## CaCuH₃ [No. 221]
LDA results
density of states within about 0.2 eV of the Fermi energy: 0.040 states/eV per atom

## PdNi [No. 164]
r²SCAN results
density of states within about 0.2 eV of the Fermi energy: 1.524 states/eV per atom
⟨vF⟩: 2.376 10⁵ m/s
spin polarization near the Fermi level: -77.51 %
largest local spin magnetic moment μ_spin: 0.869 μ_B

## Be2NbScSi2 [P-3m1], at 4 GPa
LDA results
density of states within about 0.2 eV of the Fermi energy: 0.183 states/eV per atom

## La2RuAlO6 [I4/m]
AM05 results
density of states within about 0.2 eV of the Fermi energy: 0.457 states/eV per atom
spin polarization near the Fermi level: -82.31 %
largest local spin magnetic moment μ_spin: 0.696 μ_B

## Pb₃Si [No. 156]
WC results
density of states within about 0.2 eV of the Fermi energy: 0.405 states/eV per atom

## ordered Hf₀.₂₅Zr₀.₇₅ [No. 187]
PBE results
density of states within about 0.2 eV of the Fermi energy: 0.964 states/eV per atom
⟨vF⟩: 3.091 10⁵ m/s

## Ta₂Ti₂CN [No. 6]
PBE results
density of states within about 0.2 eV of the Fermi energy: 0.502 states/eV per atom

## Au3Cu [Pm-3m], -1% uniaxial strain along [001]
WC results
remark: doubtful
density of states within about 0.2 eV of the Fermi energy: 0.328 states/eV per atom

## NbBSi₂ [No. 160], -1.5% biaxial strain in the (0001) plane
WC results
density of states within about 0.2 eV of the Fermi energy: 0.385 states/eV per atom
⟨vF⟩: 5.549 10⁵ m/s

## Fe₅Co₄Ni [No. 123]
PBEsol results
remark: doubtful
density of states within about 0.2 eV of the Fermi energy: 0.969 states/eV per atom

## TaSiAs [P4/nmm], +1% biaxial strain in the (001) plane, other dimensions held
PBE results
density of states within about 0.2 eV of the Fermi energy: 0.269 states/eV per atom

## NiCu₄ [No. 12], +1.5% biaxial strain in the (001) plane
PBE results
density of states within about 0.2 eV of the Fermi energy: 0.477 states/eV per atom
strain energy per atom: 2.656 meV atom⁻¹
mean in-plane stress σ∥ (positive = tensile): 2.392 GPa